Simulation summary

Calculations on AlYO3 (Imma) (+2% (001) biaxial strain, out-of-plane dimension fixed) with GGA-PBEsol yield a mh* (harmonic average over directions) of 1.064 m₀, a strain energy per atom of 10.21 meV/atom and an avg. in-plane stress (+ = tension) of 7.931 GPa. With GGA-PBEsol, we obtain for Li4MoCrO8 (Amm2) (-1.6% uniaxial strain along [010]) a mh* (harmonic average over directions) of 2.063 m₀, a strain energy per atom of 0.861 meV/atom and a uniaxial stress (+ tensile, − compressive) of -1.244 GPa. Calculations on In2SeS (Pmn21) (+1.6% biaxial strain in the (001) plane, other dimensions held) with GGA-PBE yield a mh* (harmonic average over directions) of 0.736 m₀, a strain energy per atom of 1.608 meV/atom and an avg. in-plane stress (+ = tension) of 0.598 GPa. With PBE+D3(BJ), we obtain for HfSeS (P-3m1) ((0001)-plane biaxial strain: +1.5%) a mh* (harmonic average over directions) of 0.270 m₀, a strain energy per atom of 4.788 meV/atom and an avg. in-plane stress (+ = tension) of 2.174 GPa. Calculations on ordered W0.5Mo0.5Se2 (P-6m2) ((0001)-plane biaxial strain: +1%) with GLLB-SC yield a mh* (harmonic average over directions) of 0.887 m₀. Calculations on Ga5InP6 (P3m1) with GGA-PBEsol yield a mh* (harmonic average over directions) of 0.305 m₀, a shear modulus (VRH average) of 47.53 GPa, a polycrystalline Young's modulus (Hill) of 119.2 GPa, a C11 of 148.7 GPa and a C12 of 51.84 GPa. Calculations on ordered Mg0.5Zn0.5Se (R3m) with GLLB-SC yield a mh* (harmonic average over directions) of 0.394 m₀. Calculations on InAuCl4 (C2/m) with PBEsol+D3(BJ) (remark: doubtful) yield a mh* (harmonic average over directions) of 3.506 m₀. Calculations on Pb2BaAs2O8 (P1) ((010)-plane biaxial strain: +1%) with GGA-PBEsol yield a mh* (harmonic average over directions) of 1.595 m₀, a strain energy per atom of 0.819 meV/atom and an avg. in-plane stress (+ = tension) of 0.977 GPa. With GGA-PBE, we obtain for cubic CaTiO3 (Pm-3m) (at 1.5 GPa) (remark: doubtful) a mh* (harmonic average over directions) of 1.144 m₀. Calculations on a sheet of InGaSe2 with PBE+SOC (remark: doubtful) yield a mh* (harmonic average over directions) of 0.298 m₀. Calculations on AlN (+2% uniaxial deformation along [0001], cell otherwise fixed) with PBE+D2 yield a mh* (harmonic average over directions) of 0.732 m₀, a strain energy per atom of 4.904 meV/atom and a uniaxial stress (+ tensile, − compressive) of 7.546 GPa. Calculations on ordered Ge0.25Si0.75O2 (C2/m) (+2.4% (001) biaxial strain, out-of-plane dimension fixed) with GGA-PBEsol yield a mh* (harmonic average over directions) of 1.309 m₀ and an avg. in-plane stress (+ = tension) of 15.49 GPa. With rev-vdW-DF2, we obtain for PAsO4 (Pnma) a mh* (harmonic average over directions) of 4.138 m₀. Calculations on SnC2O6 (C2) with mBJ yield a mh* (harmonic average over directions) of 2.352 m₀. With GGA-PBEsol, we obtain for ordered CuIn0.5Ga0.5O2 (P-3m1) (remark: doubtful) a mh* (harmonic average over directions) of 2.894 m₀.